Simulation summary

RuSi₄P₄(101) (space group P1) (terminated by P over P and Si, from the bulk band edges) was studied in DFT-HSE06, where its E_vac − E_VBM equals 5.9 eV.
The (100) surface of LaV(PO4)2 (space group C2) (ending in O over O, from the bulk band edges) was studied in DFT-HSE06, where its E_vac − E_VBM equals 8.4 eV.
Cu₂SiSe₂S(310) (space group Cmc2₁) (terminated by Se (out of SiSe₂S) over Cu, SiSeS (out of SiSe₂S) and Cu, from the bulk band edges) was studied in DFT-r2SCAN, where its E_vac − E_VBM equals 5.1 eV.
Within r2SCAN+U, LiCrP₂O₇(100) (space group P2₁) (terminated by O over O, from the bulk band edges) is found to have an E_vac − E_VBM of 8.1 eV.